Calculated properties

[ωB97M-V/SMD//B3LYP-D4] aqueous cleavage of the Ge-Ge bond of GeH3-GeH3 (a cluster model of germanium) by HF2⁻, 1 M etchant, +3 explicit H2O, direct reaction, no adduct formed (remark: this method missed its lab check; the change with temperature is unreliable; rough, as its top isn't a saddle; ωB97M-V's barriers for Ge and SiGe are far above those from measured etch rates): ΔG‡(80 °C, largest rise from reactants or any earlier minimum) = 153.5 kJ/mol, base-10 logarithm of the per-bond Eyring rate in s⁻¹ at 80 °C and an etchant concentration of 1 mol L⁻¹ = -9.8